[r2SCAN+rVV10] Mg10(CN2)9Br2 in P-3m1: layer exfoliation energy = 17.3 meV/Å²
[r²SCAN] (010)-oriented TiW2O6 surface in P2_1/c, #14: E_surf = 2.03 J/m²
[r2SCAN+rVV10] Mg2PdGeO6 in R3, #146: calculated band gap = 2.46 eV
[r²SCAN] ThCoNiH2 in P6_3/mmc, #194: B_0 = 127 GPa
[r²SCAN] Mo2GaB2 in Pmmn: cell volume per atom = 11.1 A^3/atom
[r²SCAN] (100)-oriented G-phase Hf6Ni16Ge7 surface, without spin polarization: E_surf = 2.30 J/m²
[r²SCAN] CuMgPS4 in I-4, #82: net magnetization = 0.00 μB per atom
[HSEsol] Ca7Ag16PdTe16 in C2/m, #12: net magnetization = 0.00 μB per atom
[HSE] Tm2O2Te in I4/mmm (remark: 4f levels left out): calculated band gap = 1.38 eV
[r2SCAN+rVV10] KBiTeS in F-43m, #216: E_form = -0.80 eV/atom
[r²SCAN] (010)-oriented Nb4W2AgBi surface in Cmcm, #63 (remark: on (010), O next to Ag, H to Ag and Nb): r²SCAN barrier height E_b for dissociative chemisorption of gaseous H2O = 1.74 eV, H2O dissociation barrier relative to the adsorbed molecule at the r2SCAN level = 2.02 eV, r2SCAN transition-state energy for H2O dissociation = 1.74 eV
[r²SCAN] Fe3NiSi4 in R3, #146: maximum atomic magnetic moment μ_max = 0.76 μ_B, magnetisation μ_0M = 0.29 T, Fermi-level spin polarization magnitude = 51 %, energy gain of the FM state over the most stable alternative spin configuration = 20 meV per magnetic atom
[r²SCAN] PbZr2O6 in P2_1/c, #14: B_0 = 170 GPa
[r²SCAN] (100)-oriented Mg16Hf16PN31 surface in Fmm2, #42: E_surf = 1.28 J/m²
[HSE] Nb3Sb2Te5 in I-43m: calculated band gap = 1.26 eV
[r²SCAN] (100)-oriented Zr3Ta8C7 surface in C2/m, #12: E_surf = 2.41 J/m²
[r²SCAN] Sc6B8NCl in R3m, #160: G = 141 GPa, tensile modulus = 327 GPa
[r2SCAN+rVV10] HgSn13Se26 in P-1: cell volume per atom = 26.9 A^3/atom
[DD-RSH-CAM with spin-orbit coupling] Cu2GaBTe4 in I-4, #82: calculated band gap = 1.43 eV
[r2SCAN+U] (100)-oriented Ra2CePtO6 surface in Fm-3m, #225, on: cation: adsorption energy E_ads of CO on a surface metal or metalloid cation = -1.97 eV, adsorption energy E_ads of H2O on a surface metal or metalloid cation = -1.18 eV, cation-site adsorption energy of CO relative to that of H2O = -0.79 eV
[r²SCAN] Ta3Ga2C2 in P-3m1, #164: net magnetization = 0.00 μB per atom
[r²SCAN] ordered RbMgSb0.5As0.5 in P4mm, #99, gap: HSE06, wavelength: 589, thickness: 500: calculated Kane energy at the minimum direct band gap = 4.30 eV
[r2SCAN+rVV10] Mg9Zn2As4Te5 in R-3m, #166, neutral missing tellurium atom (v(Te)), tellurium-rich environment: formation energy E_f = 3.61 eV
[HSE] Lu2Y2C3 in C2, #5: calculated lowest direct bandgap = 1.12 eV, calculated band gap with SOC = 1.11 eV
[r²SCAN] TiRu4Ga3 in I4/mmm, #139: theoretical density = 10.04 g/cm3, ΔE vs. competing phases = -13 meV atom⁻¹, crystal binding energy relative to isolated atoms = 5.34 eV/atom, total density of states (TDOS) at E_F = 0.81 per eV per atom
[r²SCAN] BaLaAlO4 in P2_12_12_1, #19: E_form = -3.41 eV/atom
[r2SCAN+rVV10] MnTaN2 in Cmcm, #63: E_form = -0.98 eV/atom
[r2SCANh] AgBi12In19O48 in P1: cell volume per atom = 14.9 A^3/atom
[r²SCAN] (001)-oriented Ba5Pt2Ga2O5 surface in P4/nmm, #129: E_surf = 0.44 J/m²
[SCAN] Ti3Cd2C2 in R-3m: calculated band gap = 0.00 eV
[r2SCAN+U+rVV10] TlCu3O4 in P4/mmm, #123: E_form = -0.66 eV/atom
[r²SCAN] (015)-oriented Zr2GaSi3 surface in Amm2, #38: E_surf = 1.48 J/m²